{"compound": "magnesium zinc cadmium oxide Mg4ZnCdO6", "space_group": "Pm", "method": "optPBE-vdW", "me* [m_e]": 0.27}
{"compound": "titanium nitride Ti3N", "space_group": "P6_322", "system": "neutral Ar_i, supercell size: 24 atoms, chemical potential limit: N-rich", "method": "PET-OMAD-S (machine-learned potential)", "defect formation enthalpy ΔHf [eV]": 4.25}
{"compound": "scandium titanium antimonide Sc4TiSb5", "space_group": "I4/mmm", "method": "r2SCAN", "DOS within ~0.2 eV of EF [states/eV per atom]": 0.372}
{"compound": "Hf-Co-Cu-Rh compound Hf8Co4Cu3Rh", "space_group": "I4/mmm", "method": "r2SCAN", "total magnetic moment per atom [μB per atom]": 0.23}
{"compound": "potassium sodium zinc oxide KNaZnO2", "space_group": "C2/c", "system": "(001) surface plane, thickness t = 6.7 Å", "method": "HSE06", "calculated smallest direct gap [eV]": 2.950}
{"compound": "Pb6 S1 Te5(10-10) slab", "space_group": "P-3m1", "system": "thickness t = 11.7 Å", "method": "PBEsol", "ionisation energy [eV]": 4.60}
{"compound": "platinum cobalt oxide PtCoO2", "space_group": "R-3m", "system": "Ag_Pt, 1 in every 7 substituted", "method": "r2SCAN-L", "remark": "doubtful: the average over energy may be far from the value at the Fermi level itself, and can even change the other way", "DOS within ~0.4 eV of EF [states/eV per atom]": 0.184}
{"compound": "Fe1 O6 Ra1 Te1", "space_group": "P312", "method": "PBEsol", "largest on-site spin moment [μ_B]": 1.629}
{"compound": "hafnium nickel germanide Hf4NiGe", "space_group": "I422", "method": "r2SCAN", "average volume per atom [Å³/atom]": 18.6}
{"compound": "strontium palladium germanide Sr2Pd3Ge", "space_group": "R-3m", "system": "neutral V_Ge, 24-atom supercell", "method": "PBEsol", "DOS within ~0.4 eV of EF [states/eV per atom]": 0.415}
{"compound": "Ta-Nb-Mo-Mn compound TaNbMoMn", "space_group": "P4mm", "system": "(110) surface plane, thickness t = 8.8 Å", "method": "HISS", "remark": "doubtful: it includes the strain energy of another functional's geometry", "surface formation energy [J/m2]": 3.21}
{"compound": "scandium palladium silver oxide Sc3PdAg3O8", "space_group": "C2/m", "system": "Cu_Ag (site 2 of 2), 1 in every 6 substituted", "method": "HSE06", "calculated largest gap near EF [eV]": 2.031, "calculated energy gap between occupied and unoccupied states [eV]": 2.031}